{"compound": "silicon-rich hydrogenated amorphous silicon nitride (SiN:H) with 13% H (modelled as Si52N56H16)", "system": "reaction Si-H + HCl → Si-Cl + H2 of one molecule with one Si-H bond, at one 1.48 Å bond picked as typical, with the attacked Si bonded to 1 H, 2 N and 1 Si, and the leaving H to 1 Si", "method": "PBE0-D3(BJ) on r2SCAN+rVV10 geometries", "remark": "the same calculation in r2SCAN+rVV10 missed its lab check on reaction energies; the glass is a bond-switching model", "reaction energy (relative to the gas-phase molecule and pristine glass, by-product in the gas phase, negative if exothermic) [eV]": -0.36}
{"compound": "SrTiO₃ in the amorphous state", "system": "reaction Sr-O + HCl → Sr-Cl + H-O of one molecule with one Sr-O bond, at one 2.66 Å bond chosen for a low-lying TS, where the attacked Sr has 7 O neighbors and the leaving O has 1 Ti and 3 Sr, at 81°, 107° and 136° to the bond", "method": "r2SCAN+rVV10", "remark": "this method missed its lab check on reaction energies; a learned potential made the glass; other bonds change too; the search is unsure in glasses with a metal; the molecule falls apart with no barrier", "energy change on reaction, starting from the free gas and the gas-free glass (negative when favoured) [eV]": -1.99}
{"compound": "AlI₃* → AlI₂* + I* step on the (101) face of Al/Cu-terminated θ-CuAl₂", "method": "optB88-vdW//rev-vdW-DF2", "remark": "this method puts whole depositions too far uphill", "energy of reaction with all species adsorbed separately [eV]": -0.08}
{"compound": "*CH₂CHCCH → *CHCHCCH + *H over Ir(100)", "method": "r2SCAN+rVV10//rev-vdW-DF2", "remark": "not checked against measurements", "energy of reaction with all species adsorbed separately [eV]": -0.42}
{"compound": "AlOF (amorphous)", "system": "ligand transfer F* + Zn(C2H5)2 → C2H5* + ZnF(C2H5), which hands C2H5 to a top Al atom (originally bonded to 4 F and 2 O), lateral cell area of 1.39 nm²", "method": "r2SCAN+rVV10", "remark": "not checked against measurements; one site of one small amorphous model; the ligand ends on another atom; the starting site has a lower form", "reaction energy from the most strongly bound state found to the separated products [eV]": 2.48}
{"compound": "La₂Si₂O₇ in the amorphous state", "system": "reaction Si-O + HCl → Si-Cl + H-O of one molecule with one Si-O bond, at one 1.63 Å bond picked for a low product, with the attacked Si bonded to 4 O, and the leaving O to 1 Si and 3 La at angles of 86°, 89° and 155° to the bond", "method": "r2SCAN on r2SCAN+rVV10 geometries", "remark": "the same calculation in r2SCAN+rVV10 missed its lab check on reaction energies; a learned potential made the glass; other bonds change too; the search is unsure in glasses with a metal; the molecule falls apart with no barrier; includes a lasting rearrangement of the glass", "energy change on reaction, starting from the free gas and the gas-free glass (negative when favoured) [eV]": 0.29}
{"compound": "the reaction CH3OH* → CH3* + OH* on Mo(321) precovered with 1.2 PhEt per nm²", "system": "1.67 nm² cell, PhEt: ethylbenzene", "method": "optB88-vdW//rev-vdW-DF2", "remark": "not checked against measurements", "energy of reaction with all species adsorbed separately [eV]": -2.38}
{"compound": "otherwise uncovered (101̄0) surface of InN", "system": "reaction NH2* → NH* + H* (decomposition of an adsorbed fragment; the group's H moves to a surface N atom that is three or more bonds from its site, and its N atom bonds to a surface In atom that is two bonds from its site) at two bonded surface atoms (In-NH2 and N-H), 1.61 nm² slab cell", "method": "rev-vdW-DF2//r2SCAN+rVV10", "remark": "not checked against measurements; the surface rearranged as it relaxed", "reaction energy (ΔE_rxn) [eV]": 0.16}
{"compound": "HCHO(ads) → CH₂(ads) + O(ads) on Ru(0001) at a PhEt precoverage of 1.3 nm⁻²", "system": "1.59 nm² cell, PhEt: ethylbenzene", "method": "optB88-vdW//rev-vdW-DF2", "remark": "not checked against measurements", "energy of reaction with all species adsorbed separately [eV]": -1.05}
{"compound": "the reaction HCOOH* → HCOO* + H* on Rh(111) precovered with 3.0 PF3 per nm²", "system": "1.01 nm² cell", "method": "optB88-vdW//rev-vdW-DF2", "remark": "not checked against measurements", "energy of reaction with all species adsorbed separately [eV]": -0.57}
{"compound": "Mo(NH₃)P(PF₃)* → MoP(PF₃)* + NH₃* on the Mo/N-terminated β-Mo₂N(001) surface", "method": "r2SCAN+rVV10//rev-vdW-DF2", "remark": "this method puts whole depositions too far uphill; the program warned about an electronic state", "energy of reaction with all species adsorbed separately [eV]": 0.06}
{"compound": "elementary step *SiI₃ → *SiI₂ + *I on tetragonal-phase MoSi₂(110) with mixed Mo/Si termination", "method": "r2SCAN+rVV10//rev-vdW-DF2", "remark": "not checked against measurements", "energy of reaction with all species adsorbed separately [eV]": -0.19}
{"compound": "otherwise hydrogen-covered AlN(0001) surface", "system": "reaction H2(g) + C2H5* → H* + C2H6(g) (exchange with a surface group; the molecule's H atom bonds to the surface group's C atom, and the rest of the molecule stays on the surface) at a surface Al atom, three-quarters of the surface atoms H-terminated, an adjacent Al among them, A = 1.00 nm² per cell", "method": "rev-vdW-DF2//r2SCAN+rVV10", "remark": "not checked against measurements", "E_rxn (separated products vs. separated reactants) [eV]": 0.23, "energy change from the separated reactants to the separated products, at the energetically preferred site found [eV]": 0.08}
{"compound": "clean (101̄0) face of beta-Si₃N₄", "system": "etch step CH2F2(g) → CH2F (on 1 N) + F (on 1 Si), with the surface's N-Si parted (CH2F2 breaking its C-F bond), periodic slab with a lateral area of 1.32 nm²", "method": "r2SCAN+rVV10", "remark": "not checked against measurements", "ΔE_rxn from isolated reactants to product [eV]": -4.93}
{"compound": "CaMgSi₂O₆ in the amorphous state", "system": "reaction Ca-O + HF → Ca-F + H-O of one molecule with one Ca-O bond, at one 2.29 Å bond picked for a low transition state, with the attacked Ca bonded to 7 O, and the leaving O to 1 Si, 1 Mg and 1 Ca at angles of 93° and 143° to the bond", "method": "PBE0-D3(BJ) on r2SCAN+rVV10 geometries", "remark": "the same calculation in r2SCAN+rVV10 missed its lab check on reaction energies; a learned potential made the glass; other bonds change too; the search is unsure in glasses with a metal; the molecule falls apart with no barrier; includes a lasting rearrangement of the glass", "energy change on reaction, starting from the free gas and the gas-free glass (negative when favoured) [eV]": -1.54}
{"compound": "fluorinated m-ZrO₂(1̄11), F areal density 18.0 × 10¹⁴ cm⁻²", "system": "ligand transfer F* + BCl3 → Cl* + BFCl2, which hands Cl to a top Zr atom (originally bonded to 5 F and 3 O; already with 1 Cl in place of as many F), lateral cell area of 1.33 nm²", "method": "HSE06-D3(BJ)//r2SCAN+rVV10", "remark": "not checked against measurements; a surface atom is also pulled from its site; the product has a lower form; the starting surface has a lower form; the surface is metastable, as it has a lower form", "reaction energy at infinite separation of both reactants and products [eV]": 0.12, "desorption energy (E_des) of the gas-phase product [eV]": 0.39}